Task: estimate the r2SCAN+U result for V₆FeSb₃O₂₄ (R3).
Answer: first-neighbor distance r(V–O) 1.64 Å, first-neighbor distance r(Sb–O) 1.96 Å and first-neighbor distance r(Fe–O) 1.98 Å

Task: estimate the r²SCAN result for Y₄P₃S (I4/mmm).
Answer: first-neighbor distance r(Y–P) 2.78 Å and first-neighbor distance r(Y–S) 2.82 Å

Task: estimate the r²SCAN result for BaSrPd3P3 (Immm).
Answer: nearest-neighbour P–P distance 2.24 Å, first-neighbor distance r(Pd–P) 2.46 Å, first-neighbor distance r(Sr–Pd) 3.17 Å and first-neighbor distance r(Ba–P) 3.28 Å

Task: estimate the r²SCAN result for Rb₃NpP₂O₈ (C2/m).
Answer: first-neighbor distance r(P–O) 1.52 Å, first-neighbor distance r(Np–O) 2.37 Å and first-neighbor distance r(Rb–O) 2.77 Å

Q: What does r²SCAN give for VFeKS₃ (P2₁/m)?
A: The first-neighbor distance r(Fe–S) is 2.19 Å, the first-neighbor distance r(V–S) is 2.46 Å and the first-neighbor distance r(K–S) is 3.11 Å.

Task: estimate the r²SCAN result for Al₃Au₂NiHf₃ (P-62m).
Answer: first-neighbor distance r(Ni–Al) 2.55 Å, first-neighbor distance r(Au–Al) 2.62 Å and first-neighbor distance r(Hf–Ni) 2.69 Å

Q: What does r2SCAN+rVV10 give for LaTl₃Sb₂Te₆ (C2/m)?
A: The first-neighbor distance r(Sb–Te) is 3.07 Å, the first-neighbor distance r(La–Te) is 3.21 Å and the first-neighbor distance r(Tl–Te) is 3.35 Å.

Task: estimate the r²SCAN result for Ta2Nb8Rh (C2/m).
Answer: nearest-neighbour Nb–Nb distance 2.77 Å, first-neighbor distance r(Nb–Rh) 2.79 Å and first-neighbor distance r(Ta–Nb) 2.79 Å

Q: What does r²SCAN give for Nb₄Ta₃Ti (P4/mmm)?
A: The first-neighbor distance r(Ta–Nb) is 2.85 Å and the first-neighbor distance r(Ti–Nb) is 2.86 Å.

Q: What does r2SCAN+rVV10 give for C20H14S2 (P21/c)?
A: The first-neighbor distance r(C–H) is 1.08 Å, the nearest-neighbour C–C distance is 1.35 Å and the first-neighbor distance r(C–S) is 1.75 Å.

Task: estimate the r2SCAN+U result for Sr3MnSnO7 (I4mm).
Answer: first-neighbor distance r(Mn–O) 1.87 Å, first-neighbor distance r(Sn–O) 1.97 Å and first-neighbor distance r(Sr–O) 2.44 Å

Task: estimate the r2SCAN+rVV10 result for Mo₂NbFeSe₈ (Pmm2).
Answer: first-neighbor distance r(Fe–Se) 2.44 Å, first-neighbor distance r(Mo–Se) 2.53 Å and first-neighbor distance r(Nb–Se) 2.54 Å